DD-r2SCAN predicts that the (N_O–Si_Hf) defect complex in ordered Hf0.5Zr0.5O2 (Pc) (an ordered alloy, in its lowest form at each charge) (remark: the supercell may bias an open shell's anisotropy; not checked against measurements) has a lowest principal elastic dipole moment at charge +2 and EF = Ev (positive sign: defect expands the lattice) of -6.4 eV, an intermediate principal value of the force dipole tensor (elastic dipole, positive for dilation of the crystal) in the +2 charge state, EF at the valence band top of 2.2 eV and a highest principal component of the elastic dipole tensor, P_max (charge state +2, Fermi level at the valence band maximum, positive for expansion of the host) of 12.6 eV.
HSE06 gives Ca_i in silicon-I (in its lowest form at each charge) a lowest principal elastic dipole moment at charge +1 and EF = Ev (positive sign: defect expands the lattice) of 12.7 eV, an intermediate principal value of the force dipole tensor (elastic dipole, positive for dilation of the crystal) in the +1 charge state, EF at the valence band top of 13.0 eV and a highest principal component of the elastic dipole tensor, P_max (charge state +1, Fermi level at the valence band maximum, positive for expansion of the host) of 13.0 eV.
r²SCAN gives the (B_Si–B_Si) defect complex in beta-silicon nitride (in its lowest form at each charge) (remark: the supercell may bias an open shell's anisotropy; not checked against measurements) a lowest principal elastic dipole moment at charge -1 and EF = Ev (positive sign: defect expands the lattice) of -25.2 eV, an intermediate principal value of the force dipole tensor (elastic dipole, positive for dilation of the crystal) in the -1 charge state, EF at the valence band top of -19.7 eV and a highest principal component of the elastic dipole tensor, P_max (charge state -1, Fermi level at the valence band maximum, positive for expansion of the host) of -18.2 eV.
r²SCAN gives Au_i in wurtzite gallium nitride (P6_3mc) (in its lowest form at each charge) (remark: not checked against measurements) a lowest principal elastic dipole moment at charge +1 and EF = Ev (positive sign: defect expands the lattice) of 23.5 eV, an intermediate principal value of the force dipole tensor (elastic dipole, positive for dilation of the crystal) in the +1 charge state, EF at the valence band top of 26.9 eV and a highest principal component of the elastic dipole tensor, P_max (charge state +1, Fermi level at the valence band maximum, positive for expansion of the host) of 36.7 eV.
HSE06 gives Zn_Al in alpha-alumina (R-3c) (in its lowest form at each charge) (remark: not checked against measurements) a lowest principal elastic dipole moment at charge -1 and EF = Ev (positive sign: defect expands the lattice) of 2.8 eV, an intermediate principal value of the force dipole tensor (elastic dipole, positive for dilation of the crystal) in the -1 charge state, EF at the valence band top of 12.9 eV and a highest principal component of the elastic dipole tensor, P_max (charge state -1, Fermi level at the valence band maximum, positive for expansion of the host) of 12.9 eV.
HSE06 gives Cu on Hf's site in monoclinic HfO2 (P21/c) (in its lowest form at each charge) (remark: not checked against measurements) a lowest principal elastic dipole moment at charge -3 and EF = Ev (positive sign: defect expands the lattice) of 4.9 eV, an intermediate principal value of the force dipole tensor (elastic dipole, positive for dilation of the crystal) in the -3 charge state, EF at the valence band top of 8.5 eV and a highest principal component of the elastic dipole tensor, P_max (charge state -3, Fermi level at the valence band maximum, positive for expansion of the host) of 19.3 eV.
DD-r2SCAN gives Ag_Ga in monoclinic gallium oxide (in its lowest form at each charge) (remark: the supercell may bias an open shell's anisotropy; not checked against measurements) a lowest principal elastic dipole moment at charge +1 and EF = Ev (positive sign: defect expands the lattice) of 2.9 eV, an intermediate principal value of the force dipole tensor (elastic dipole, positive for dilation of the crystal) in the +1 charge state, EF at the valence band top of 5.1 eV and a highest principal component of the elastic dipole tensor, P_max (charge state +1, Fermi level at the valence band maximum, positive for expansion of the host) of 10.2 eV.
r²SCAN predicts that Zn_In in IGZO (P2/m) (with its cations ordered, in its lowest form at each charge) (remark: the supercell may bias an open shell's anisotropy; not checked against measurements) has an algebraically smallest eigenvalue of Pij, the elastic dipole tensor, in the 0 charge state (positive if the crystal expands) of -7.6 eV, an intermediate eigenvalue of the elastic dipole tensor in charge state 0 (positive for lattice expansion) of -7.5 eV and a maximum eigenvalue of the elastic dipole tensor Pij for q = 0 (positive = expansive) of -4.5 eV.
DD-r2SCAN gives Ga_Si in 3C-silicon carbide (in its lowest form at each charge) (remark: not checked against measurements) an algebraically smallest eigenvalue of Pij, the elastic dipole tensor, in the 0 charge state (positive if the crystal expands) of 2.1 eV, an intermediate eigenvalue of the elastic dipole tensor in charge state 0 (positive for lattice expansion) of 8.7 eV and a maximum eigenvalue of the elastic dipole tensor Pij for q = 0 (positive = expansive) of 8.7 eV.
r²SCAN gives N_i in anatase titanium dioxide (in the lowest form on its migration path) (remark: not checked against measurements) a lowest principal elastic dipole moment at charge +3 and EF = Ev (positive sign: defect expands the lattice) of 15.1 eV, an intermediate principal value of the force dipole tensor (elastic dipole, positive for dilation of the crystal) in the +3 charge state, EF at the valence band top of 17.1 eV and a highest principal component of the elastic dipole tensor, P_max (charge state +3, Fermi level at the valence band maximum, positive for expansion of the host) of 19.9 eV.
r²SCAN predicts that the (Al_Zr–Va_O) defect complex in monoclinic zirconia (in its lowest form at each charge) (remark: not checked against measurements) has a lowest principal elastic dipole moment at charge +1 and EF = Ev (positive sign: defect expands the lattice) of -12.7 eV, an intermediate principal value of the force dipole tensor (elastic dipole, positive for dilation of the crystal) in the +1 charge state, EF at the valence band top of -5.6 eV and a highest principal component of the elastic dipole tensor, P_max (charge state +1, Fermi level at the valence band maximum, positive for expansion of the host) of 1.0 eV.
r²SCAN gives the (C_Si–Cu_i) defect complex in low quartz (silica) (in its lowest form at each charge) (remark: the supercell may bias an open shell's anisotropy; not checked against measurements) an algebraically smallest eigenvalue of Pij, the elastic dipole tensor, in the 0 charge state (positive if the crystal expands) of -2.6 eV, an intermediate eigenvalue of the elastic dipole tensor in charge state 0 (positive for lattice expansion) of 8.0 eV and a maximum eigenvalue of the elastic dipole tensor Pij for q = 0 (positive = expansive) of 11.8 eV.